Crystal; Symmetry; Case; Method; Remark; Result
AuIn2; Fm-3m, No. 225; (001) in-plane biaxial strain of -0.5%; GGA-PBEsol; -; "average DOS within approximately ±0.2 eV of the Fermi level 0.344 states/eV per atom; average vF 11.43 10⁵ m/s; E_strained − E_unstrained 0.522 meV per atom; average in-plane stress (σxx + σyy)/2 (tensile > 0) -0.542 GPa"
Y2Zr3Al3; Amm2, No. 38; -; LDA+SOC; -; average DOS within approximately ±0.2 eV of the Fermi level 0.855 states/eV per atom
Ni2In3; P-3m1, No. 164; -; SCAN; -; average DOS within approximately ±0.2 eV of the Fermi level 0.306 states/eV per atom
1T-NbS2; P-3m1; -; PBE+D3(BJ); -; "average DOS within approximately ±0.2 eV of the Fermi level 0.546 states/eV per atom; average vF 4.807 10⁵ m/s"
Ga2NP; P3m1, No. 156; at the lattice parameters of Al2NP; PBE+SOC; -; average DOS within approximately ±0.2 eV of the Fermi level 0.078 states/eV per atom
AlBSb2; R3m, No. 160; (0001) in-plane biaxial strain of +0.75%; GGA-PBEsol; -; "average DOS within approximately ±0.2 eV of the Fermi level 0.059 states/eV per atom; E_strained − E_unstrained 0.996 meV per atom; average in-plane stress (σxx + σyy)/2 (tensile > 0) 0.963 GPa"
CaGa; Cmcm, No. 63; -; rSCAN; -; average DOS within approximately ±0.2 eV of the Fermi level 0.459 states/eV per atom
In2GaTe2Se; Immm, No. 71; -; LDA (VWN); -; average DOS within approximately ±0.2 eV of the Fermi level 0.372 states/eV per atom
Cu4InBi; P-6m2, No. 187; at the lattice parameters of Co4InBi; SCAN; -; average DOS within approximately ±0.2 eV of the Fermi level 0.272 states/eV per atom
CaCu5-type LaCo5; -; -; AM05; doubtful; average DOS within approximately ±0.2 eV of the Fermi level 1.587 states/eV per atom
Mn6Mg2CN; P4/mmm, No. 123; -; TPSS; -; "average DOS within approximately ±0.2 eV of the Fermi level 0.871 states/eV per atom; spin polarization near the Fermi level -39.20 %; maximum local spin moment 2.256 Bohr magnetons"
Co2PtNiSi4; Pm, No. 6; (001) in-plane biaxial strain of -1%; WC; -; average DOS within approximately ±0.2 eV of the Fermi level 0.256 states/eV per atom
TaP; P-6m2; -; BLYP; -; "average DOS within approximately ±0.2 eV of the Fermi level 0.173 states/eV per atom; average vF 3.727 10⁵ m/s"
Pt2CdCoO4; P2/m; -; r2SCAN meta-GGA; doubtful: the average over energy may be far from the value at the Fermi level itself, and can even change the other way; average DOS within approximately ±0.2 eV of the Fermi level 0.520 states/eV per atom
B2 ScAl; -; +4.5% (111) biaxial strain, out-of-plane dimension fixed; GGA-PBE; -; "average DOS within approximately ±0.2 eV of the Fermi level 0.518 states/eV per atom; average vF 4.482 10⁵ m/s; E_strained − E_unstrained 45.89 meV per atom; average in-plane stress (σxx + σyy)/2 (tensile > 0) 7.583 GPa"
GaAlNSb; Cm; -; PBE+D3(BJ); -; average DOS within approximately ±0.2 eV of the Fermi level 0.192 states/eV per atom